Relaxed structures from a DFT study of AlH2(CH3) adsorbed on Al/Cu-terminated θ-CuAl2(101)

They can include metastable forms and reference structures, such as a clean host or a free molecule. Learned potentials proposed many of the starting structures, and made any amorphous part.

A slab (Al49CCu24H5), relaxed in rev-vdW-DF2 with the first 30 atoms held:
79
Lattice="12.0884 0 0 -3.0221 11.6434 0 0 0 25" pbc="T T F"
Al 3.979 2.763 6
Al 10.023 2.763 6
Al 0.957 6.644 6
Al 7.001 6.644 6
Al -2.065 10.525 6
Al 3.979 10.525 6
Cu 0 1.254 6.348
Cu 6.044 1.254 6.348
Cu 3.022 5.135 6.348
Cu 9.066 5.135 6.348
Cu 0 9.016 6.348
Cu 6.044 9.016 6.348
Al 0.957 3.626 6.696
Al 7.001 3.626 6.696
Al 3.979 7.507 6.696
Al 10.023 7.507 6.696
Al 0.957 11.388 6.696
Al 7.001 11.388 6.696
Al 2.065 1.235 7.896
Al 8.11 1.235 7.896
Al -0.957 5.116 7.896
Al 5.088 5.116 7.896
Al 2.065 8.997 7.896
Al 8.11 8.997 7.896
Cu 3.022 3.607 8.244
Cu 9.066 3.607 8.244
Cu 0 7.488 8.244
Cu 6.044 7.488 8.244
Cu 3.022 11.369 8.244
Cu 9.066 11.369 8.244
Al 5.065 2.085 8.583
Al 11.115 2.086 8.585
Al 2.051 5.952 8.604
Al 8.081 5.957 8.583
Al -0.985 9.843 8.584
Al 5.078 9.854 8.593
Al 7.009 3.567 9.74
Al 3.985 7.458 9.741
Al 10.022 7.455 9.738
Al 0.957 11.333 9.746
Al 0.967 3.563 9.759
Al 7.02 11.347 9.752
Cu 3.002 2.04 10.14
Cu -0.008 5.922 10.131
Cu 2.994 9.815 10.13
Cu 9.039 9.805 10.149
Cu 9.054 2.049 10.152
Cu 6.067 5.937 10.22
Al 0.95 0.5 10.512
Al 7.015 0.498 10.492
Al 3.953 4.405 10.517
Al 7.025 8.232 10.484
Al 0.966 8.26 10.503
Al 10.005 4.4 10.565
Al 11.102 2.019 11.636
Al -0.997 9.765 11.635
Al 5.019 9.765 11.635
Al 5.019 1.958 11.651
Al 2.071 5.923 11.693
Al 8.086 5.788 11.815
Cu 3.025 0.418 12.029
Cu 9.102 0.418 12.029
Cu 0.051 4.335 12.035
Cu 5.977 4.255 11.991
Cu 3.031 8.211 12.014
Cu 9.098 8.212 12.038
Al 1.679 2.531 12.344
Al 7.681 2.506 12.327
Al -1.226 6.518 12.299
Al 7.678 10.229 12.338
Al 1.673 10.3 12.348
Al 4.942 6.728 12.357
H 7.754 5.816 13.546
H 5.997 7.427 13.606
Al 7.703 7.529 13.919
C 8.061 7.784 15.832
H 9.13 7.631 16.047
H 7.799 8.806 16.144
H 7.481 7.077 16.443

A slab (Al49CCu24H5), relaxed in rev-vdW-DF2 with the first 30 atoms held:
79
Lattice="12.0884 0 0 -3.0221 11.6434 0 0 0 25" pbc="T T F"
Al 3.979 2.763 6
Al 10.023 2.763 6
Al 0.957 6.644 6
Al 7.001 6.644 6
Al -2.065 10.525 6
Al 3.979 10.525 6
Cu 0 1.254 6.348
Cu 6.044 1.254 6.348
Cu 3.022 5.135 6.348
Cu 9.066 5.135 6.348
Cu 0 9.016 6.348
Cu 6.044 9.016 6.348
Al 0.957 3.626 6.696
Al 7.001 3.626 6.696
Al 3.979 7.507 6.696
Al 10.023 7.507 6.696
Al 0.957 11.388 6.696
Al 7.001 11.388 6.696
Al 2.065 1.235 7.896
Al 8.11 1.235 7.896
Al -0.957 5.116 7.896
Al 5.088 5.116 7.896
Al 2.065 8.997 7.896
Al 8.11 8.997 7.896
Cu 3.022 3.607 8.244
Cu 9.066 3.607 8.244
Cu 0 7.488 8.244
Cu 6.044 7.488 8.244
Cu 3.022 11.369 8.244
Cu 9.066 11.369 8.244
Al 5.065 2.085 8.583
Al 11.115 2.086 8.585
Al 2.051 5.952 8.604
Al 8.081 5.957 8.583
Al -0.985 9.843 8.584
Al 5.078 9.854 8.593
Al 7.009 3.567 9.74
Al 3.985 7.458 9.741
Al 10.022 7.455 9.738
Al 0.957 11.334 9.746
Al 0.966 3.563 9.759
Al 7.02 11.347 9.752
Cu 3.002 2.04 10.14
Cu -0.008 5.922 10.131
Cu 2.994 9.815 10.129
Cu 9.039 9.805 10.149
Cu 9.054 2.049 10.152
Cu 6.067 5.937 10.22
Al 0.95 0.501 10.512
Al 7.015 0.498 10.492
Al 3.953 4.405 10.517
Al 7.025 8.232 10.484
Al 0.966 8.26 10.504
Al 10.005 4.4 10.565
Al 11.102 2.018 11.636
Al -0.997 9.765 11.635
Al 5.019 9.765 11.635
Al 5.019 1.958 11.651
Al 2.071 5.923 11.693
Al 8.086 5.788 11.814
Cu 3.025 0.418 12.029
Cu 9.102 0.418 12.029
Cu 0.051 4.335 12.035
Cu 5.977 4.255 11.991
Cu 3.031 8.21 12.014
Cu 9.098 8.212 12.038
Al 1.679 2.531 12.344
Al 7.681 2.506 12.327
Al -1.226 6.518 12.299
Al 7.678 10.228 12.338
Al 1.673 10.3 12.348
Al 4.943 6.729 12.358
H 7.755 5.816 13.546
H 5.999 7.427 13.605
Al 7.704 7.528 13.919
C 8.06 7.784 15.832
H 9.132 7.658 16.046
H 7.771 8.798 16.149
H 7.498 7.06 16.441

A slab (Al49CCu24H5), relaxed in rev-vdW-DF2 with the first 30 atoms held:
79
Lattice="12.0884 0 0 -3.0221 11.6434 0 0 0 25" pbc="T T F"
Al 3.979 2.763 6
Al 10.023 2.763 6
Al 0.957 6.644 6
Al 7.001 6.644 6
Al -2.065 10.525 6
Al 3.979 10.525 6
Cu 0 1.254 6.348
Cu 6.044 1.254 6.348
Cu 3.022 5.135 6.348
Cu 9.066 5.135 6.348
Cu 0 9.016 6.348
Cu 6.044 9.016 6.348
Al 0.957 3.626 6.696
Al 7.001 3.626 6.696
Al 3.979 7.507 6.696
Al 10.023 7.507 6.696
Al 0.957 11.388 6.696
Al 7.001 11.388 6.696
Al 2.065 1.235 7.896
Al 8.11 1.235 7.896
Al -0.957 5.116 7.896
Al 5.088 5.116 7.896
Al 2.065 8.997 7.896
Al 8.11 8.997 7.896
Cu 3.022 3.607 8.244
Cu 9.066 3.607 8.244
Cu 0 7.488 8.244
Cu 6.044 7.488 8.244
Cu 3.022 11.369 8.244
Cu 9.066 11.369 8.244
Al 5.078 2.092 8.593
Al 11.103 2.081 8.584
Al 2.043 5.966 8.583
Al 8.093 5.967 8.585
Al -0.971 9.833 8.604
Al 5.059 9.838 8.583
Al 0.957 3.571 9.746
Al 3.987 7.448 9.74
Al 0.962 11.339 9.74
Al 7 11.337 9.737
Al 7.02 3.585 9.752
Al 10.033 7.444 9.76
Cu 9.039 2.042 10.149
Cu 2.994 2.052 10.13
Cu -0.02 5.921 10.14
Cu 9.058 9.803 10.131
Cu 6.032 5.93 10.153
Cu 3.045 9.818 10.22
Al 0.966 0.497 10.504
Al 7.025 0.47 10.484
Al 3.993 4.379 10.492
Al 10.016 4.382 10.512
Al 0.93 8.286 10.518
Al 6.983 8.281 10.565
Al 5.019 2.003 11.636
Al 11.091 2.003 11.635
Al 8.08 5.9 11.636
Al 1.996 5.839 11.651
Al -0.951 9.804 11.693
Al 5.064 9.669 11.812
Cu 3.031 0.448 12.014
Cu 9.098 0.45 12.038
Cu 0.003 4.299 12.029
Cu 6.08 4.299 12.029
Cu 2.955 8.137 11.991
Cu 9.118 8.216 12.035
Al 1.673 2.538 12.348
Al 7.678 2.466 12.338
Al -1.343 6.412 12.344
Al 4.658 6.386 12.327
Al 7.841 10.399 12.299
Al 1.921 10.611 12.358
H 4.73 9.696 13.542
H 2.977 11.309 13.606
Al 4.683 11.408 13.919
C 8.072 0.007 15.831
H 6.11 11.445 16.046
H 7.861 1.042 16.142
H 4.436 10.974 16.444

A slab (Al49CCu24H5), relaxed in rev-vdW-DF2 with the first 30 atoms held:
79
Lattice="12.0884 0 0 -3.0221 11.6434 0 0 0 25" pbc="T T F"
Al 3.979 2.763 6
Al 10.023 2.763 6
Al 0.957 6.644 6
Al 7.001 6.644 6
Al -2.065 10.525 6
Al 3.979 10.525 6
Cu 0 1.254 6.348
Cu 6.044 1.254 6.348
Cu 3.022 5.135 6.348
Cu 9.066 5.135 6.348
Cu 0 9.016 6.348
Cu 6.044 9.016 6.348
Al 0.957 3.626 6.696
Al 7.001 3.626 6.696
Al 3.979 7.507 6.696
Al 10.023 7.507 6.696
Al 0.957 11.388 6.696
Al 7.001 11.388 6.696
Al 2.065 1.235 7.896
Al 8.11 1.235 7.896
Al -0.957 5.116 7.896
Al 5.088 5.116 7.896
Al 2.065 8.997 7.896
Al 8.11 8.997 7.896
Cu 3.022 3.607 8.244
Cu 9.066 3.607 8.244
Cu 0 7.488 8.244
Cu 6.044 7.488 8.244
Cu 3.022 11.369 8.244
Cu 9.066 11.369 8.244
Al 5.062 2.08 8.596
Al 11.105 2.073 8.585
Al 2.058 5.983 8.568
Al 8.096 5.962 8.586
Al -0.982 9.835 8.575
Al 5.059 9.843 8.578
Al 0.94 3.618 9.678
Al 10.036 7.456 9.741
Al 0.969 11.303 9.714
Al 7.002 11.315 9.747
Al 7.022 3.556 9.755
Al 3.994 7.449 9.757
Cu -0.02 5.938 10.124
Cu 6.036 5.918 10.141
Cu 3.003 9.793 10.145
Cu 9.045 9.798 10.149
Cu 2.985 2.039 10.158
Cu 9.078 2.034 10.19
Al 6.99 0.478 10.498
Al 3.989 4.382 10.498
Al 10.045 4.351 10.492
Al 7.019 8.237 10.498
Al 0.961 8.25 10.502
Al 0.861 0.499 10.57
Al 5.04 1.997 11.627
Al 2.026 5.88 11.633
Al 8.067 5.854 11.642
Al -1.001 9.735 11.626
Al 5.024 9.707 11.652
Cu 3.066 0.372 11.949
Al 10.991 1.978 11.869
Cu 9.016 0.357 12.018
Cu 6.06 4.3 12.022
Cu 0.033 4.37 11.966
Cu 3.031 8.168 12.034
Cu 9.093 8.164 12.03
Al 1.679 2.551 12.2
Al 7.677 2.493 12.336
Al -1.37 6.363 12.339
Al 4.691 6.395 12.336
Al 7.672 10.236 12.336
Al 1.657 10.241 12.352
H 10.936 2.01 13.702
H 1.371 2.21 13.891
Al -0.07 3.284 14.097
C -0.134 3.907 15.951
H -1.08 4.438 16.138
H 0.692 4.609 16.144
H -0.057 3.071 16.661

A slab (Al49CCu24H5), relaxed in rev-vdW-DF2 with the first 30 atoms held:
79
Lattice="12.0884 0 0 -3.0221 11.6434 0 0 0 25" pbc="T T F"
Al 3.979 2.763 6
Al 10.023 2.763 6
Al 0.957 6.644 6
Al 7.001 6.644 6
Al -2.065 10.525 6
Al 3.979 10.525 6
Cu 0 1.254 6.348
Cu 6.044 1.254 6.348
Cu 3.022 5.135 6.348
Cu 9.066 5.135 6.348
Cu 0 9.016 6.348
Cu 6.044 9.016 6.348
Al 0.957 3.626 6.696
Al 7.001 3.626 6.696
Al 3.979 7.507 6.696
Al 10.023 7.507 6.696
Al 0.957 11.388 6.696
Al 7.001 11.388 6.696
Al 2.065 1.235 7.896
Al 8.11 1.235 7.896
Al -0.957 5.116 7.896
Al 5.088 5.116 7.896
Al 2.065 8.997 7.896
Al 8.11 8.997 7.896
Cu 3.022 3.607 8.244
Cu 9.066 3.607 8.244
Cu 0 7.488 8.244
Cu 6.044 7.488 8.244
Cu 3.022 11.369 8.244
Cu 9.066 11.369 8.244
Al 5.061 2.076 8.586
Al 11.131 2.081 8.618
Al 2.07 5.986 8.576
Al 8.082 5.961 8.576
Al -0.988 9.832 8.573
Al 5.068 9.857 8.572
Al 0.972 3.606 9.748
Al 10.018 7.444 9.746
Al 0.981 11.303 9.712
Al 7.01 3.558 9.754
Al 4.018 7.464 9.757
Al 7.007 11.316 9.766
Cu -0.053 5.925 10.109
Cu 3.002 2.045 10.173
Cu 9.06 2.045 10.154
Cu 6.037 5.912 10.152
Cu 3.018 9.785 10.152
Cu 9.041 9.785 10.153
Al 0.968 0.433 10.501
Al 7.03 0.473 10.502
Al 3.984 4.383 10.489
Al 10.046 4.375 10.518
Al 6.999 8.234 10.521
Al 0.965 8.269 10.474
Al 1.95 5.93 11.516
Al 5.061 1.967 11.613
Al -0.999 9.704 11.647
Al 11.078 2.019 11.676
Al 8.055 5.851 11.651
Al 5.044 9.757 11.652
Cu 3.077 0.334 11.947
Cu 9.098 0.428 12.041
Cu 6.045 4.3 12.021
Cu 3.091 8.13 12.025
Cu 9.078 8.168 12.044
Cu 0.074 4.358 12.068
Al 1.628 2.429 12.24
Al 7.698 2.516 12.343
Al -1.367 6.386 12.341
Al 1.691 10.22 12.348
Al 7.691 10.255 12.353
Al 4.356 6.062 12.677
H 2.298 2.824 13.792
H 3.395 5.089 13.921
Al 1.753 4.524 13.984
C 1.042 4.746 15.8
H 0.117 4.165 15.926
H 0.8 5.805 15.981
H 1.767 4.424 16.562
